First-principles data

revTPSS run on Ge5Si9 (#8) finished: calculated VBM–CBM gap = 0.51 eV
HSE run on Sn5SeTe4 (I4/mmm), on the lattice of Pb5SeTe4 (remark: doubtful: the k-points may have missed a band edge, or a crossing of bands) finished: calculated direct gap Eg,dir = 0.266 eV
GGA-PBEsol run on CdSiN2 (#160) finished: lowest optical-branch frequency at the BZ center (negative for an imaginary mode) = 115.0 cm^-1
r²SCAN run on ordered TiSi0.5Ge0.5 (#47), -0.5% equibiaxial strain in (001) finished: cell volume per atom = 15.3 Å^3/atom
PET-OMat-S (machine-learned potential) run on Zn6S5Se (P-4m2), +3% uniaxial strain along [110] finished: strain energy = 3.500 meV atom⁻¹, longitudinal stress in uniaxial tension (+) or compression (−) = 1.818 GPa
r²SCAN run on BiSbSe3 (#71) finished: cell volume per atom = 27.7 Å^3/atom
AM05 run on MoZrN2 (P4/mmm) finished: density of states N(E) averaged over approximately EF ± 0.2 eV = 0.624 states/eV per atom, average vF = 5.323 10⁵ m/s
PBE+D3(BJ) run on InSbSeTe2 (#12) finished: cell volume per atom = 29.0 Å^3/atom
GFN1-xTB (tight binding) run on BN (#42), uniaxial strain ∥ [100]: +1.2% (remark: doubtful) finished: directionally averaged hole effective mass (harmonic mean) = 1.378 m_0
PBE+U run on BiCrMoO6 (P42nm) finished: unit-cell parameter a = 4.878 Å, unit-cell parameter c = 9.640 Å
rSCAN run on Ge2Ga2Te5 (#164) (remark: doubtful: it includes the strain energy of another functional's geometry) finished: formation energy from the elements = -0.12 eV per atom
PET-OMat-S (machine-learned potential) run on NiW (P4/mmm), on the lattice of NiFe finished: bulk modulus = 556 GPa
GGA-PBE run on ordered Mg0.5Zn0.5O (#123), uniaxial strain ∥ [110]: -3% finished: cell volume per atom = 9.8 Å^3/atom
PBE0 run on ordered Ge0.5Si0.5O2 (#149) finished: calculated direct gap Eg,dir = 7.121 eV
PBEsol0 run on cubic CsSnI3 (Pm-3m) finished: calculated VBM–CBM gap = 1.32 eV
GGA-PBEsol run on AlGaPAs (#26), at 1 gigapascals finished: unit-cell parameter a = 3.906 Å, b-axis length = 6.761 Å, unit-cell parameter c = 6.433 Å, density = 3.961 g cm⁻³, mean nearest-neighbour (NN) spacing = 2.377 Å, shortest As nearest-neighbour distance = 2.429 Å
GGA-PBE run on Ge2SiC (#25), uniaxial strain ∥ [010]: -1% finished: cell volume per atom = 16.3 Å^3/atom
GGA-PBEsol run on Sr2HfPbO6 (#225) finished: lowest optical-branch frequency at the BZ center (negative for an imaginary mode) = -186.2 cm^-1
PBE0@PBE run on MgCdZn2O4 (#156), +1.5% equibiaxial strain in (0001) finished: calculated direct gap Eg,dir = 2.138 eV
LDA run on NbReS4 (#187) finished: density of states N(E) averaged over approximately EF ± 0.2 eV = 0.772 states/eV per atom, highest spin moment of any atom = 0.000 Bohr magnetons
HSE06@PBE run on ordered CdS0.75Se0.25 (#156) finished: calculated direct gap Eg,dir = 1.498 eV
GGA-PBE run on DyNi8As5 (Pmmn) finished: cell volume per atom = 14.2 Å^3/atom
PET-MAD-S 1.6 (machine-learned potential) run on Sn2Si2CGe3 (#160), -2% equibiaxial strain in (0001) finished: cell volume per atom = 21.0 Å^3/atom
GGA-PBEsol run on TaW2MoS8 (#25), uniaxial strain ∥ [100]: +1.6% finished: density of states N(E) averaged over approximately EF ± 0.4 eV = 0.215 states/eV per atom